Simulation summary

fluorinated monoclinic HfO2(001), with 7.6 bridging F per nm², recoil ejection of HfF from the surface, kick along the outward normal to the group HfF as a whole with ligands that it shared with its neighbours, which has 4 Hf-O, 1 Hf-F and 1 F-Hf bonds to the surface and whose Hf lies 1.13 Å below the highest atom, 1.06 nm² cell at 0 K, one trajectory after a recoil of 14.26 eV by r2SCAN molecular dynamics (remark: may be off, as the trajectory didn't conserve energy well) → magnetic moment within the HfF's atomic spheres (at 15.18 fs) 0.00 μB, magnetic moment within the HfF's atomic spheres (at 31.57 fs) 0.00 μB, magnetic moment within the HfF's atomic spheres (at 49.51 fs) 0.00 μB, magnetic moment within the HfF's atomic spheres (at 69.26 fs) 0.00 μB, magnetic moment within the HfF's atomic spheres (at 98.45 fs) 0.00 μB, magnetic moment within the HfF's atomic spheres (at 137.65 fs) 0.00 μB